First-principles data

bare Ta(110) surface, surface Ta atom (bonded to 10 Ta, and to 2 Cl of the adsorbate; 0.1 Å above the adsorbate-free surface's top heavy atom) beside the adsorbed product of the step WCl5 → WCl4* + Cl*, coverage 0.81 per nm² by r2SCAN ΔSCF on r2SCAN+rVV10 geometries (remark: its lab check passed, but had no case like this; the product may have lower forms) => Ta 4f7/2 core-level binding energy (CLBE, Fermi-level reference, aligned to one measured peak) 22.20 eV, XPS chemical shift of Ta 4f7/2 from the substrate component 0.64 eV, Ta 4f7/2 CLS in the initial-state approximation, relative to the substrate peak 0.73 eV, Ta 4f7/2 final-state shift vs. the substrate line -0.09 eV